Simulation summary

formula & symmetry & system & functional & remark & result \\
\hline
In-Ga-Zn oxide (amorphous, 10:1:1 metal atomic ratio) & - & O atom (bonded to 3 In and 1 Ga; 3.50 Å from the defect) at an O vacancy holding two H (charge 0; as two H on metals; the missing O was bonded to 2 Ga and 1 Zn; nearest metals Ga at 1.6 Å, Ga at 2.1 Å, Zn at 2.1 Å, Ga at 3.2 Å and In at 3.5 Å) & DFT (r2SCAN) & not checked against measurements; a learned potential made the glass; includes a lasting rearrangement of the glass; with the core hole its sign may differ & initial-state ΔBE(O 1s) vs. the O mean in the defect-free film 0.52 eV; O 1s BE shift (initial state only, same atom, defective minus pristine) -0.14 eV \\
a-Nb$_{2}$O$_{5}$ & - & reaction Nb-O + HF → Nb-F + H-O of one molecule with one Nb-O bond, attack on the Nb of an NbO6 unit at one 3.99 Å bond chosen for a low saddle point, leaving O shared by 2 Nb at 55° and 167° to that bond & r²SCAN+rVV10 & this method missed its lab check on reaction energies; a learned potential made the glass; other bonds change too; the search is unsure in glasses with a metal; the molecule falls apart with no barrier; the attacked bond doesn't fully break; counted from a lower form of the glass & reaction energy relative to the gas-phase molecule and the pristine glass (negative = exothermic) -1.52 eV \\
monoclinic HfO2 & P21/c & In on Hf's site next to Ta on Hf's site, charge 0, atom: In with 7 O at 2.10 to 2.38 Å, part of the defect & r²SCAN ΔSCF & such values missed their lab check, which had only other elements & In 3d XPS chemical shift vs. In on the Hf site (q = -1) 0.27 eV; initial-state contribution to the In 3d core-level shift relative to substitutional In on the Hf site in charge state -1 0.27 eV; final-state relaxation contribution to the In 3d BE shift (reference: In on the Hf sublattice at charge -1) 0.00 eV \\
In-Ga-Zn oxide (amorphous, 4:1:1 metal atomic ratio) & - & O atom (bonded to 3 In and 1 Zn at 2.05 to 2.25 Å), quenched sample no. 6, free of defects & LAK on r²SCAN geometries & such values missed their lab check; a learned potential made the glass & ¹⁷O quadrupole coupling constant (C_Q) 2.88 MHz \\
reaction Al(Me-amd)Cl* → Al(Me-amd)* + Cl* on Al/Cu-terminated η2-CuAl(001) (axes b < c < a) & - & Me-amd: N,N'-dimethylacetamidinate & harmonic transition-state theory on r²SCAN+rVV10//rev-vdW-DF2 & the same calculation in rev-vdW-DF2 missed its lab check on barriers & log10(k$_{1}$/s⁻¹), forward step, T = 200 °C 0.4; log10(k$_{1}$/s⁻¹), forward step, T = 300 °C 3.0; log10(k$_{1}$/s⁻¹), forward step, T = 400 °C 4.8; base-10 logarithm of the per-site reverse rate constant in s⁻¹ at 300 °C and unit coverages 10.8 \\
InAlP2 (P-4m2) with Si on 6.25% of the P sites (1.4×10²¹ cm⁻³) & - & ordered alloy, periodic array of neutral dopants, at the undoped r2SCAN lattice, no spin-orbit coupling & HSE06 on r²SCAN geometries & not checked against measurements & calculated E$_{g}$ (undoped host) 2.266 eV \\
clean Si(001) (2×1) with two atomic layers of Ge on top & - & neutral N atom on Si's site, periodic surface cell, 2.36 nm² & HSE06-D3(BJ)//r²SCAN+rVV10 & r2SCAN+rVV10 missed its lab check; includes a rearrangement of the surface; the dopant has lost some of that site's bonds & segregation energy from layer 9 to layer 3 (between dimer rows), negative if favorable 0.14 eV \\
nonpolar Pbcn phase of Hf$_{0.5}$Zr$_{0.5}$O$_{2}$ with 6.25% cation-site Sc and 3.12% anion-site H substitution & - & fully relaxed, single Hf$_{15}$Zr$_{15}$Sc$_{2}$O$_{62}$H$_{2}$ SQS & DFT (r2SCAN) & not checked against measurements & calculated VBM–CBM gap (counting any defect levels) 4.8 eV \\
amorphous In$_{2}$O$_{3}$ & - & O atom (bonded to 4 In; 2.91 Å from the defect) at interstitial H (charge -1; as H on metal; nearest metals In at 1.9 Å, In at 2.7 Å, In at 2.9 Å, In at 3.1 Å and In at 3.2 Å) & DFT (r2SCAN) & not checked against measurements; a learned potential made the glass; usually not the lowest form at this charge; without the cell's charged background, about 0.2 eV higher per unit of positive charge; with the core hole its sign may differ & initial-state ΔBE(O 1s) vs. the O mean in the defect-free film 0.20 eV; O 1s BE shift (initial state only, same atom, defective minus pristine) 0.04 eV \\
normal spinel MgAl$_{2}$O$_{4}$ & - & Si$_{i}$ & DFT (r2SCAN) & the guest may have taken a host atom's site & Q$_{Bader}$(Si), q = +4 3.32 e \\
MgZnSe$_{2}$ & P-4m2, #115 & W$_{i}$, atomically ordered alloy & r²SCAN+rVV10 & the spin is unsure; a lower state may be missing & W local moment for q = +2 (PAW sphere) 1.65 μ_B; W local moment for q = +1 (PAW sphere) 0.88 μ_B; W local moment for q = -1 (PAW sphere) 0.87 μ_B \\
SiO$_{2}$ on Si$_{0.75}$Ge$_{0.25}$(110) pseudomorphic to Si & - & O atom (bonded to 2 Si at 1.62 to 1.65 Å with an angle of 146°; 3.3 Å from the defect's centre; 0.7 Å into the amorphous SiO2 from the interface) at a Si dangling bond (backed by two Si and one Ge) with added F (charge 0; 0.3 Å into the Si0.75Ge0.25 from the interface) in a stack & r²SCAN ΔSCF on HSE06 geometries & atoms' shifts narrowly missed their lab check; one small model of the interface & O 1s binding energy shift with respect to the same atom without the defect -0.07 eV \\
HfB$_{2}$ & P6/mmm, #191 & N$_{i}$, in equilibrium with NH$_{3}$ and H$_{2}$ at 1 bar each, compound phases excluded & r²SCAN+rVV10 on rescaled r²SCAN geometries & not checked against measurements & log₁₀ solubility of N (N/host atomic ratio) at 100 °C -56.6; log₁₀ solubility of N (N/host atomic ratio) at 400 °C -30.7; log₁₀ solubility of N (N/host atomic ratio) at 800 °C -18.5 \\
the gas-phase protolysis Pt(CH3)Cl(CO)2 + HCl → PtCl2(CO)2 + CH4 & - & - & ωB97M-V//ωB97X-D3(BJ) & this method missed its lab check on activation energies & singlet TS enthalpy relative to isolated reactants (T = 298 K) 127.2 kJ/mol \\
hydrolytic Si–N scission by the acid H$_{3}$O⁺(aq) in a Si(OH)$_{3}$-NHSiH$_{3}$ cluster representing silicon nitride & - & 1 additional explicit water molecule(s), etchant 1 mol/L, associative pathway & ωB97M-V/SMD//B3LYP-D4 & this method missed its lab check; with so few waters the barrier may be far off; ωB97M-V's Si-N barriers are far below those from measured etch rates & free energy of activation ΔG$_{act}$ (25 °C, max. rise from reactants or any prior minimum) 23.8 kJ/mol; log10 of the reaction rate per bond in 1/s from the Eyring equation at 25 °C with 1 M etchant 8.6; log_10 of the per-bond second-order Eyring rate constant (M⁻¹ s⁻¹) at 25 °C in the dilute limit 8.6 \\
a-Ga-Zn-O (cation ratio Ga:Zn = 1:2) & - & O atom (bonded to 2 Ga and 1 Zn; to 2 Ga and 2 Zn without the defect; 3.12 Å from the defect) at interstitial H (charge -1; as H on metal; nearest metals Ga at 1.5 Å, Ga at 2.6 Å, Zn at 2.9 Å, Zn at 3.0 Å and Ga at 3.1 Å) & LAK on r²SCAN geometries & such values missed their lab check; a learned potential made the glass; usually not the lowest form at this charge; includes a lasting rearrangement of the glass & ¹⁷O quadrupole coupling constant (C_Q) 6.30 MHz \\